Simulation summary

We ran LAK on r2SCAN geometries on an O atom (bonded to 1 In, 1 Ga and 1 Zn; 3.63 Å from the defect) at interstitial H (charge +1; as a hydroxyl; nearest metals Ga at 2.4 Å, Zn at 2.6 Å, Ga at 2.6 Å, Ga at 3.1 Å and Zn at 3.1 Å) in amorphous InGaZnO4 (a-InGaZnO4) (remark: such values missed their lab check; a learned potential made the glass) and found that its nuclear quadrupole coupling constant C_Q of ¹⁷O is 4.47 MHz.